DFT results

- cubic diamond (C), Mo at an interstitial site, charge state q = 0: r2SCAN + T-matrix and Boltzmann transport (remark: this method missed its lab check; rough, as it's largely extrapolated to long waves) κ_lat(300 K) at a defect concentration of 1×10²¹ cm⁻³ 111 W m-1 K-1
- BN (space group F-43m), interstitial P, charge +1, no free-carrier scattering, 1e20 defects/cm³: HSE06 (partly with r2SCAN force constants) + T-matrix and Boltzmann transport (remark: the same calculation in r2SCAN missed its lab check on dopants that give free carriers; the defect's scattering is probably a little low) lattice thermal conductivity κL at 300 K with the defect modeled as a massless force-constant perturbation 300 W m-1 K-1
- 4H-SiC (space group P63mc), Bi on C's site, 4H polytype, hexagonal (h) C site, charge +1, no free-carrier scattering, averaged over directions: r2SCAN + T-matrix and Boltzmann transport (remark: this method missed its lab check on dopants that give free carriers; the defect's scattering is probably a little low) κL at 300 K with 1 × 10¹⁷ defects/cm³ 424 W m-1 K-1, lattice thermal conductivity at 300 K for a defect concentration of 1 × 10¹⁸ cm⁻³ 396 W m-1 K-1, phonon thermal conductivity at 300 K and a defect density of 1 × 10¹⁹ cm⁻³ 290 W m-1 K-1, lattice thermal conductivity at 300 K for a defect concentration of 1 × 10²⁰ cm⁻³ 122 W m-1 K-1
- wurtzite AlN, Mn atom occupying an Al lattice site, isotropic average, defect density 1e20 cm-3, -1 charge state, 5 unpaired spins, electron-phonon scattering not included: HSE06 (partly with r2SCAN force constants) + T-matrix and Boltzmann transport (remark: the same calculation in r2SCAN missed its lab check on dopants that give free carriers; leaves out scattering by the defect's spin or reorientation) phonon thermal conductivity at 300 K with the defect's mass mismatch but unchanged force constants 230 W m-1 K-1
- wurtzite GaN (space group P6_3mc), Ge atom occupying a Ga lattice site, q = +1, defect density 1×10²⁰ cm⁻³, without phonon-carrier scattering: HSE06 (partly with r2SCAN force constants) + T-matrix and Boltzmann transport (remark: the same calculation in r2SCAN missed its lab check on dopants that give free carriers; the defect's scattering is probably a little low) κL (⊥ c, 300 K) 215 W m-1 K-1, lattice thermal conductivity along the c axis at 300 K 206 W m-1 K-1
- zinc-blende InP, Si at an interstitial site, q = +2, no scattering by free electrons or holes: PBEsol (partly with r2SCAN force constants) + T-matrix and Boltzmann transport (remark: the same calculation in r2SCAN missed its lab check on dopants that give free carriers; the defect's scattering is probably a little low) κL at 300 K with 1 × 10¹⁷ defects/cm³ 51.0 W m-1 K-1, lattice thermal conductivity at 300 K for a defect concentration of 1 × 10¹⁸ cm⁻³ 49.7 W m-1 K-1, phonon thermal conductivity at 300 K and a defect density of 1 × 10¹⁹ cm⁻³ 40.9 W m-1 K-1, lattice thermal conductivity at 300 K for a defect concentration of 1 × 10²⁰ cm⁻³ 22.1 W m-1 K-1, κ_lat(300 K) at a defect concentration of 1×10²¹ cm⁻³ 11.4 W m-1 K-1
- MgO (space group Fm-3m), Sr atom occupying a Mg lattice site, neutral, defect concentration 1 × 10²⁰ cm⁻³: PBEsol (partly with r2SCAN force constants) + T-matrix and Boltzmann transport (remark: the same calculation in r2SCAN missed its lab check) phonon thermal conductivity at 300 K with the defect's mass mismatch but unchanged force constants 44.9 W m-1 K-1, phonon thermal conductivity at 300 K with defect-induced force-constant changes but no mass difference 43.1 W m-1 K-1
- β-Ga2O3 (space group C2/m), La atom occupying a Ga lattice site, octahedral Ga position, charge q = 0, defect density 1e20 cm⁻³, isotropic average: r2SCAN + T-matrix and Boltzmann transport (remark: this method missed its lab check) phonon thermal conductivity at 300 K with the defect's mass mismatch but unchanged force constants 17.2 W m-1 K-1, phonon thermal conductivity at 300 K with defect-induced force-constant changes but no mass difference 13.7 W m-1 K-1